Sc3Ru2Si3 [Cmcm] was studied in r2SCAN, where its average energy of a set of vacancies equals 2.66 eV. Within r2SCAN, LiPd3 [Pm-3m] is found to have a density of 9.52 g cm⁻³, an E_coh of 3.72 eV/atom and a DOS at the Fermi level of 1.063 per eV per atom. Ba2Sr4Cr2Ge3WO18 [P-3m1] was studied in r2SCAN, where its magnetic moment equals 0.00 μB per atom. Within r2SCAN, the (10-13) surface plane of Al2Mo3N6 [P6322] (remark: may be polar) is found to have a surface energy per unit area of 2.79 J/m². Fe4Ga4B [P4/mcc] was studied in r2SCAN, where its mean atomic volume equals 13.8 A^3/atom. Within r2SCAN+U, MgNiSiO4 [Pnma] is found to have a shear modulus of elasticity of 79 GPa and a Young's modulus of 201 GPa. BaSrRhTaO6 [F-43m] was studied in r2SCAN, where its magnetic moment equals 0.00 μB per atom. Within r2SCAN, Mn11NiP23N [P1] is found to have a mean atomic volume of 13.5 A^3/atom. A neutral vacant O site in SnAs2O7 [P21/c] (O-rich) was studied in r2SCAN, where its formation enthalpy equals 2.44 eV. Within r2SCAN, Rb12Zn17GeS24 [C2] is found to have a mean atomic volume of 24.4 A^3/atom. As measured, Ni2Si (Pnma) has a plasma energy of 2.4 eV (optical). Within r2SCAN, from the Fermi surface, dinickel silicide [Pnma] is found to have an average plasma frequency of 4.38 eV. Within the RPA on a reaction (on r2SCAN's orbitals, with some energies from r2SCAN), AgSe [Cmcm] (reaction: release_Se) (remark: from its rivals) is found to have an energy cost of releasing solid selenium (RPA) of -0.21 eV per Se atom. Hf3NiAl8 [C2/m] was studied in r2SCAN, where its magnetic moment equals 0.00 μB per atom. Mn3Co12Ir17B [P3m1] was studied in r2SCAN, where its compression modulus equals 260 GPa. Rh2InSb [Fm-3m] was studied in r2SCAN, where its mean atomic volume equals 17.0 A^3/atom. Within r2SCAN+rVV10, HgZn3Te4 [Pm] is found to have a formation energy of -0.42 eV/atom. Nb3O7 [C2/m] was studied in r2SCAN (remark: the magnetic order is undecided), where its magnetic moment equals 0.06 μB per atom. GaAl6Sb7 [P63] was studied in r2SCAN+rVV10, where its formation energy equals -0.22 eV/atom. The (112) surface of MgBeGa [Pnma] was studied in r2SCAN, where its work function equals 4.02 eV. Within r2SCAN, LiGdGe28Te6Se24 [Pm] (remark: the magnetic order is undecided) is found to have a magnetic moment of 0.12 μB per atom. Within r2SCAN, thallium metavanadate [Pma2] is found to have a mean atomic volume of 16.9 A^3/atom. Within r2SCAN, Sc4Ti9C11 [C2/m] is found to have a density of 4.35 g cm⁻³, an E_compound − E_competing phases of 26 meV/atom, an E_coh of 6.77 eV/atom and a DOS at the Fermi level of 0.28 per eV per atom. Measurements on CdGa2S4 (I-4) find an electronic permittivity of 6.2 (along c, 300 K). defect chalcopyrite cadmium thiogallate was studied in r2SCAN, where its r2SCAN-calculated ε_inf equals 5.43. Within r2SCAN+rVV10, RhTi4Te10 [C2/m] is found to have a compression modulus of 30 GPa.